Simulation summary

r2SCAN+rVV10 gives Zn2Cd3TeSe4 (Imm2) a first moment of the normalized cadmium partial phonon density of states of 101 cm⁻¹, a first moment of the normalized zinc partial phonon density of states of 138 cm⁻¹, a first moment of the normalized tellurium partial phonon density of states of 112 cm⁻¹ and a first moment of the normalized selenium partial phonon density of states of 152 cm⁻¹.
r2SCAN+U predicts that Cs3MnF7 (P4/mbm) has a first moment of the normalized cesium partial phonon density of states of 61 cm⁻¹, a first moment of the normalized manganese partial phonon density of states of 383 cm⁻¹ and a first moment of the normalized fluorine partial phonon density of states of 272 cm⁻¹.
r2SCAN gives EuCuTeO6 (P-31c) a first moment of the normalized europium partial phonon density of states of 118 cm⁻¹, a first moment of the normalized copper partial phonon density of states of 266 cm⁻¹, a first moment of the normalized tellurium partial phonon density of states of 249 cm⁻¹ and a first moment of the normalized oxygen partial phonon density of states of 443 cm⁻¹.
r2SCAN predicts that SrCu(OH)4·H2O (P2/c) has a first moment of the normalized strontium partial phonon density of states of 132 cm⁻¹, a first moment of the normalized copper partial phonon density of states of 209 cm⁻¹, a first moment of the normalized oxygen partial phonon density of states of 379 cm⁻¹ and a first moment of the normalized hydrogen partial phonon density of states of 1666 cm⁻¹.
r2SCAN+rVV10 predicts that indium monoarsenide has a DOS-weighted average phonon frequency ω_av of 147 cm⁻¹, a Debye temperature θ_D from the average phonon frequency of 282 K, a largest frequency gap in the phonon band structure of 14 cm⁻¹, a zero-point vibrational energy of 27.3 meV/atom and a specific isochoric heat capacity c_v at T = 298 K of 0.250 J/g·K. Experiment gives InAs (F-43m) a Debye temperature of 249 K (sphalerite).
r2SCAN predicts that zinc molybdenum oxide (P2_1/c) has a first moment of the normalized zinc partial phonon density of states of 176 cm⁻¹, a first moment of the normalized molybdenum partial phonon density of states of 293 cm⁻¹ and a first moment of the normalized oxygen partial phonon density of states of 438 cm⁻¹.
r2SCAN+rVV10 predicts that calcioaravaipaite (AlPbCa2F9) has a first moment of the normalized calcium partial phonon density of states of 241 cm⁻¹, a first moment of the normalized lead partial phonon density of states of 74 cm⁻¹, a first moment of the normalized aluminum partial phonon density of states of 463 cm⁻¹ and a first moment of the normalized fluorine partial phonon density of states of 297 cm⁻¹.
r2SCAN+rVV10 gives SnZnSbAs (R3m) a first moment of the normalized zinc partial phonon density of states of 133 cm⁻¹, a first moment of the normalized tin partial phonon density of states of 132 cm⁻¹, a first moment of the normalized antimony partial phonon density of states of 122 cm⁻¹ and a first moment of the normalized arsenic partial phonon density of states of 162 cm⁻¹.
r2SCAN+rVV10 predicts that dithallium carbonate (C2/m) has a first moment of the normalized thallium partial phonon density of states of 55 cm⁻¹, a first moment of the normalized carbon partial phonon density of states of 962 cm⁻¹ and a first moment of the normalized oxygen partial phonon density of states of 448 cm⁻¹.
r2SCAN gives MgCu2O4 (I4_1/amd) a first moment of the normalized copper partial phonon density of states of 282 cm⁻¹, a first moment of the normalized magnesium partial phonon density of states of 323 cm⁻¹ and a first moment of the normalized oxygen partial phonon density of states of 464 cm⁻¹.
r2SCAN+U gives MnMgAsO6 (P-31c) a DOS-weighted average phonon frequency ω_av of 409 cm⁻¹, a Debye temperature θ_D from the average phonon frequency of 785 K, a largest frequency gap in the phonon band structure of 54 cm⁻¹, a zero-point vibrational energy of 76.1 meV/atom and a specific isochoric heat capacity c_v at T = 298 K of 0.643 J/g·K.
r2SCAN+rVV10 gives chalcopyrite CdGeAs2 (I-42d) a first moment of the normalized cadmium partial phonon density of states of 101 cm⁻¹, a first moment of the normalized germanium partial phonon density of states of 187 cm⁻¹ and a first moment of the normalized arsenic partial phonon density of states of 175 cm⁻¹.
r2SCAN gives Na2Y2O(BO3)2 (P21/c) a first moment of the normalized sodium partial phonon density of states of 189 cm⁻¹, a first moment of the normalized yttrium partial phonon density of states of 192 cm⁻¹, a first moment of the normalized boron partial phonon density of states of 901 cm⁻¹ and a first moment of the normalized oxygen partial phonon density of states of 463 cm⁻¹.
r2SCAN+rVV10 gives BiSb3Te6 (R-3m) a first moment of the normalized bismuth partial phonon density of states of 69 cm⁻¹, a first moment of the normalized antimony partial phonon density of states of 87 cm⁻¹ and a first moment of the normalized tellurium partial phonon density of states of 88 cm⁻¹.
r2SCAN predicts that BaSi2 (P4332) has a DOS-weighted average phonon frequency ω_av of 192 cm⁻¹, a Debye temperature θ_D from the average phonon frequency of 369 K, a largest frequency gap in the phonon band structure of 23 cm⁻¹, a zero-point vibrational energy of 35.7 meV/atom and a specific isochoric heat capacity c_v at T = 298 K of 0.355 J/g·K. In the lab, BaSi2 (Pnma) shows a Debye temperature of 260 K.
r2SCAN predicts that Co21Sc2B6 (Fm-3m) has a first moment of the normalized scandium partial phonon density of states of 239 cm⁻¹, a first moment of the normalized cobalt partial phonon density of states of 210 cm⁻¹ and a first moment of the normalized boron partial phonon density of states of 486 cm⁻¹.
r2SCAN+rVV10 gives Ca2MgBiSb (Cmc21) a first moment of the normalized calcium partial phonon density of states of 149 cm⁻¹, a first moment of the normalized magnesium partial phonon density of states of 220 cm⁻¹, a first moment of the normalized bismuth partial phonon density of states of 69 cm⁻¹ and a first moment of the normalized antimony partial phonon density of states of 104 cm⁻¹.
r2SCAN predicts that nickel ditelluride (Pa-3) has a first moment of the normalized nickel partial phonon density of states of 147 cm⁻¹ and a first moment of the normalized tellurium partial phonon density of states of 110 cm⁻¹.
r2SCAN gives BaNb7O9 (P4/mmm) a DOS-weighted average phonon frequency ω_av of 322 cm⁻¹, a Debye temperature θ_D from the average phonon frequency of 618 K, a largest frequency gap in the phonon band structure of 75 cm⁻¹, a zero-point vibrational energy of 59.9 meV/atom and a specific isochoric heat capacity c_v at T = 298 K of 0.365 J/g·K.
r2SCAN+U predicts that Mn4Ta2O9 (P-3c1) has a first moment of the normalized manganese partial phonon density of states of 188 cm⁻¹, a first moment of the normalized tantalum partial phonon density of states of 176 cm⁻¹ and a first moment of the normalized oxygen partial phonon density of states of 430 cm⁻¹.
r2SCAN+rVV10 gives ZrHg3S2Cl6 (P2_1/c) a first moment of the normalized mercury partial phonon density of states of 71 cm⁻¹, a first moment of the normalized zirconium partial phonon density of states of 175 cm⁻¹, a first moment of the normalized sulfur partial phonon density of states of 283 cm⁻¹ and a first moment of the normalized chlorine partial phonon density of states of 156 cm⁻¹.
r2SCAN+rVV10 predicts that InLaCa2Se4 (P2/m) has a DOS-weighted average phonon frequency ω_av of 120 cm⁻¹, a Debye temperature θ_D from the average phonon frequency of 231 K, a largest frequency gap in the phonon band structure of 0 cm⁻¹, a zero-point vibrational energy of 22.4 meV/atom and a specific isochoric heat capacity c_v at T = 298 K of 0.297 J/g·K.
r2SCAN gives WGd6O12 (R-3) a first moment of the normalized gadolinium partial phonon density of states of 139 cm⁻¹, a first moment of the normalized tungsten partial phonon density of states of 181 cm⁻¹ and a first moment of the normalized oxygen partial phonon density of states of 408 cm⁻¹.
r2SCAN gives h-ZrRuP (P-62m) a first moment of the normalized zirconium partial phonon density of states of 169 cm⁻¹, a first moment of the normalized ruthenium partial phonon density of states of 161 cm⁻¹ and a first moment of the normalized phosphorus partial phonon density of states of 312 cm⁻¹.
r2SCAN predicts that Cs3SiF7 (P4/mbm) has a first moment of the normalized cesium partial phonon density of states of 62 cm⁻¹, a first moment of the normalized silicon partial phonon density of states of 559 cm⁻¹ and a first moment of the normalized fluorine partial phonon density of states of 305 cm⁻¹.
r2SCAN predicts that WMn2Se4 (P1) has a DOS-weighted average phonon frequency ω_av of 161 cm⁻¹, a Debye temperature θ_D from the average phonon frequency of 308 K, a largest frequency gap in the phonon band structure of 13 cm⁻¹, a zero-point vibrational energy of 29.9 meV/atom and a specific isochoric heat capacity c_v at T = 298 K of 0.270 J/g·K.
r2SCAN predicts that RhLa4O7 (C2/m) has a DOS-weighted average phonon frequency ω_av of 265 cm⁻¹, a Debye temperature θ_D from the average phonon frequency of 509 K, a largest frequency gap in the phonon band structure of 28 cm⁻¹, a zero-point vibrational energy of 49.3 meV/atom and a specific isochoric heat capacity c_v at T = 298 K of 0.331 J/g·K.
r2SCAN+U predicts that NbCoBa4O8 (Cmmm) has a first moment of the normalized barium partial phonon density of states of 107 cm⁻¹, a first moment of the normalized cobalt partial phonon density of states of 224 cm⁻¹, a first moment of the normalized niobium partial phonon density of states of 254 cm⁻¹ and a first moment of the normalized oxygen partial phonon density of states of 356 cm⁻¹.
r2SCAN gives stillwellite-type BaBAsO5 a first moment of the normalized barium partial phonon density of states of 100 cm⁻¹, a first moment of the normalized boron partial phonon density of states of 799 cm⁻¹, a first moment of the normalized arsenic partial phonon density of states of 333 cm⁻¹ and a first moment of the normalized oxygen partial phonon density of states of 487 cm⁻¹.
r2SCAN+rVV10 gives InNaBr4 (P2_12_12_1) a first moment of the normalized sodium partial phonon density of states of 114 cm⁻¹, a first moment of the normalized indium partial phonon density of states of 131 cm⁻¹ and a first moment of the normalized bromine partial phonon density of states of 97 cm⁻¹.
r2SCAN gives D019 Ir3Mo a first moment of the normalized molybdenum partial phonon density of states of 212 cm⁻¹ and a first moment of the normalized iridium partial phonon density of states of 150 cm⁻¹.
r2SCAN gives ThCr2Si2-type Ir2SmSi2 a first moment of the normalized samarium partial phonon density of states of 112 cm⁻¹, a first moment of the normalized iridium partial phonon density of states of 142 cm⁻¹ and a first moment of the normalized silicon partial phonon density of states of 350 cm⁻¹.